First-principles data

Formula; Space group; System; Method; Remark; Result
Pb2CdTe3; I4/mmm, tetragonal; lattice fixed to that of Hg2CdTe3; LDA; -; DOS within ~0.2 eV of EF 0.218 states/eV per atom
Rh7Tl; Fm-3m; -; HSE; doubtful: the k-mesh, or the interpolation on it, may be too coarse; DOS within ~0.2 eV of EF 0.807 states/eV per atom
Au2TeS; Cmc21; -; optPBE-vdW; doubtful: it relaxed to a cell whose proportions differ from the given one's by over 8%; DOS within ~0.2 eV of EF 0.196 states/eV per atom
SrNiGe2; Cmcm; -; TM; -; DOS within ~0.2 eV of EF 0.518 states/eV per atom
MgPtNiIn; F-43m, cubic; +2% uniaxial deformation along [111]; HSE; -; "DOS within ~0.2 eV of EF 0.367 states/eV per atom; mean Fermi velocity ⟨vF⟩ 9.428 10⁵ m/s"
Y2RuCo3; R-3m, rhombohedral; -; MS2; -; "DOS within ~0.2 eV of EF 0.672 states/eV per atom; spin polarization near the Fermi level 3.37 %; maximum atom-resolved spin moment 1.364 μB"
AuLi8; I4/mmm, tetragonal; -; GGA-PBEsol; -; DOS within ~0.2 eV of EF 0.404 states/eV per atom
NbMo8; I4/mmm, tetragonal; -; HSE; -; DOS within ~0.2 eV of EF 0.405 states/eV per atom
Hf3Te2; I4/mmm; +1.2% biaxial strain in the (001) plane; TASK; -; DOS within ~0.2 eV of EF 0.366 states/eV per atom
Mg2Fe3Al; R-3m, rhombohedral; -; r²SCAN; -; "DOS within ~0.2 eV of EF 0.649 states/eV per atom; spin polarization near the Fermi level -56.08 %; maximum atom-resolved spin moment 2.676 μB"
Pt2VNiGe2; P-4m2, tetragonal; -; r²SCAN; -; "DOS within ~0.2 eV of EF 0.666 states/eV per atom; spin polarization near the Fermi level -0.61 %; maximum atom-resolved spin moment 1.847 μB"
Fe4CoPb2; R-3m, rhombohedral; -; GGA-PBEsol; -; "DOS within ~0.2 eV of EF 0.612 states/eV per atom; spin polarization near the Fermi level -19.23 %; maximum atom-resolved spin moment 2.543 μB"
NbV4Rh; F-43m, cubic; uniaxially strained by +3% along [001], zero transverse strain; r²SCAN; -; "DOS within ~0.2 eV of EF 1.260 states/eV per atom; strain energy Es 10.89 meV atom⁻¹; uniaxial stress σ (positive in tension) 7.840 GPa"
HfCoGa2; Cmcm, orthorhombic; (100) biaxial strain, ε = +1%; N12; -; DOS within ~0.2 eV of EF 0.457 states/eV per atom
Zr2Al3Ni; R-3m; -; rVV10; -; DOS within ~0.2 eV of EF 1.007 states/eV per atom
PdSe2; Pnnm; on the lattice of NiSe2; GGA-PBEsol; -; DOS within ~0.2 eV of EF 0.554 states/eV per atom
InMoIr2; P4/mmm, tetragonal; -; GGA-PBEsol; -; "DOS within ~0.2 eV of EF 0.482 states/eV per atom; mean Fermi velocity ⟨vF⟩ 6.369 10⁵ m/s; Hill-averaged shear modulus GH 113.7 GPa; Hill Young's modulus EH 295.9 GPa; elastic tensor component C11 477.0 GPa; elastic tensor component C12 111.8 GPa"
Y2Ir6B; Fm-3m, cubic; -; r²SCAN; -; DOS within ~0.2 eV of EF 0.427 states/eV per atom
VMn2Al5; I4/mmm, tetragonal; -; GGA-PBEsol; -; "DOS within ~0.2 eV of EF 0.438 states/eV per atom; spin polarization near the Fermi level -42.16 %; maximum atom-resolved spin moment 2.138 μB"
Ag5Sn2; P-1; +1.6% biaxial strain in the (010) plane; r²SCAN+rVV10; -; DOS within ~0.2 eV of EF 0.302 states/eV per atom
Ta6GaSi; P-6m2, hexagonal; -; TM; -; DOS within ~0.2 eV of EF 1.196 states/eV per atom
Rh8Au; I4/mmm, tetragonal; -; r²SCAN; -; DOS within ~0.2 eV of EF 1.548 states/eV per atom
Ba6AlBiSb; P-6, hexagonal; -; HSE; -; DOS within ~0.2 eV of EF 0.736 states/eV per atom
tetragonal MoB; -; +3% uniaxial deformation along [001]; r²SCAN; -; "DOS within ~0.2 eV of EF 0.330 states/eV per atom; strain energy Es 13.05 meV atom⁻¹; uniaxial stress σ (positive in tension) 13.08 GPa"